H-terminated Si(110) except at the reaction site, reaction AsH2C(CH3)3(g) → AsHC(CH3)3* + H* (dissociative adsorption) at two top atoms that surface each other across a trough (bare Si and bare Si), 1.25 nm² cell by rev-vdW-DF2//r2SCAN+rVV10 (remark: not checked against measurements; that state lies past the path's highest saddle) -> E_ads before reaction (negative = bound) -1.17 eV
clean GaAs(001)-c(4×4)α, reaction AsH3(g) → AsH2* + H* (dissociative adsorption; AsH2 goes to the Ga atom and H to the As atom) at the two atoms of one dimer (bare Ga and bare As), the dimer is the middle one of its block, 1.28 nm² cell by r2SCAN+rVV10 (remark: not checked against measurements) -> E_ads before reaction (negative = bound) -0.64 eV, energy of the product relative to the separated reactants -0.65 eV